{"formula": "intermediate of the gas-phase reaction SiCl(CH3)3 + Si(NH2)(OSiH3)3 → Si(CH3)3(NH2) + SiCl(OSiH3)3", "case": "singlet, whose only reacting bonds are the old Si-N and the new Si-N; second reactant: a molecular model of an amino group on oxide; surface modeled: silicon oxynitride", "xc": "ωB97X-D3(BJ)", "S_rel (298 K, 1 bar, separated reactants as zero) [J/(mol K)]": -210.8, "chlorine–hydrogen interatomic distance for the additional bond joining the reactants [Å]": 1.79, "Mayer bond order of the additional Cl–H bond between the two reactants": 0.39, "total Hirshfeld charge of the reactant 1 fragment [e]": -0.09}